Within rVV10, chromium at the molybdenum position (site 1 of 3) in Mo₃S₆Te₂W (P3m1) (sublattice concentration 1/9) is found to have an energy of substitution of 0.94 eV.

CoAuSn6 (R-3) was studied in HSEsol, where its theoretical energy gap equals 0.00 eV.

Within r2SCAN, the (001) surface of WGe2 (Pnma) (8.5 Å film) is found to have a specific surface energy of 2.53 J/m².

Within r2SCANh, neutral selenium on the tin site (next to 6 S) in Hf₂S₇SeSn₂ (Pm) (24-atom supercell) is found to have a theoretical largest gap near E_F of 0.990 eV and a theoretical energy separation between the highest filled and lowest empty states of 0.990 eV.

Within LDA, RuRhNiAl3 (P4mm) is found to have a DOS within ~0.4 eV of E_F of 0.314 states/eV per atom.

Within PBEsol, Ca2CuAgCoO2S2 (I-4m2) is found to have a net magnetization of 0.20 μ_B/atom.

The (10-10) surface of Sc6ZnTe2 (P-62m) (6.7 Å film) was studied in LDA, where its DOS within ~0.2 eV of E_F equals 1.417 states/eV per atom.

Within SG4, As₂InRbZn (C2/m) is found to have a theoretical energy gap of 0.37 eV.

Within r2SCAN+D3(BJ)-ATM+SOC, Sn3PtS8 (P-3m1) is found to have a formation energy of -0.58 eV per atom.

Within PBEsol+DMFT, a neutral barium vacancy defect in BaCoSi (P4/nmm) (24-atom supercell) is found to have a largest long-lived d-shell local moment in the paramagnetic state of 0.092 Bohr magnetons and a largest instantaneous d-shell magnetic moment of 1.353 Bohr magnetons.

Within LDA, Ge substituting for Ga (site 4 of 6) in Ga3P2As (P3m1) (1 in 18) (remark: doubtful) is found to have a net spin magnetization integrated over the cell of 0.215 Bohr magnetons and a largest atomic spin magnetic moment of 0.024 Bohr magnetons.

the (111) Rh₃Sn surface (Pm-3m) (6.8 Å thick film) was studied in HSE06, where its vacuum work function equals 4.61 eV.

The (010) surface of Fe3Si4 (C2/m) (5.4 Å film) was studied in PBEsol+DMFT, where its largest long-lived d-shell local moment in the paramagnetic state equals 1.728 Bohr magnetons, its largest instantaneous d-shell magnetic moment equals 2.250 Bohr magnetons and its quasiparticle mass renormalization equals 3.318.

Within LDA, the (001) NiTi martensite surface (18.6 Å thick film) is found to have a vacuum work function of 4.13 eV.

Cu₆La₂P₃ (P-62m) was studied in BEEF-vdW (remark: doubtful: it includes the strain energy of another functional's geometry), where its formation energy equals -0.58 eV per atom.

Within MACE-MPA-0 (machine-learned potential), germanium at the tin position (site 2 of 3) in Si₃Sn₂ (I-4m2) (sublattice concentration 1/12) is found to have an energy of substitution of -0.24 eV.